{"compound": "reactant complex of the gas-phase reaction Mo(cyclo[CH2CHCHCHCHCHCH])(CO)2 + Si(OH)(NH2)3 → MoH(cyclo[CH2CHCHCHCHCHCH])(OSi(NH2)3)(CO)2", "system": "singlet; second reactant: a molecular model of a silanol on nitride; surface modeled: silicon nitride", "method": "r2SCAN-D4//ωB97X-D3(BJ)", "remark": "not checked against measurements", "ΔH(298 K) relative to separated reactants [kJ mol⁻¹]": -138.5}
{"compound": "product complex of the gas-phase reaction CoCp2 + SiCl(OSiH3)3 → CoCpCl + Si(OSiH3)3(cyclo[CHCHCHCHCH])", "system": "doublet; second reactant: a molecular model of a chloride; surface modeled: silica", "method": "r2SCAN-D4//ωB97X-D3(BJ)", "remark": "not checked against measurements", "ΔH(298 K) relative to separated reactants [kJ mol⁻¹]": 49.9}
{"compound": "reactant complex of the gas-phase ligand exchange Cu(iPr-amd) + TiCl4 → CuCl + Ti(iPr-amd)Cl3", "system": "singlet; iPr-amd: N,N'-diisopropylacetamidinate", "method": "PBE0-D3(BJ)//ωB97X-D3(BJ)", "remark": "not checked against measurements", "ΔH(298 K) relative to separated reactants [kJ mol⁻¹]": -113.3}
{"compound": "the reactant complex of the gas-phase abstraction Rh(Me-amd)(CO)2 + O → Rh(CH3NC(CH2)NCH3)(CO)2 + OH", "system": "triplet; Me-amd: N,N'-dimethylacetamidinate", "method": "PW6B95-D3(BJ)//ωB97X-D3(BJ)", "remark": "not checked against measurements", "ΔH(298 K) relative to separated reactants [kJ mol⁻¹]": -97.2}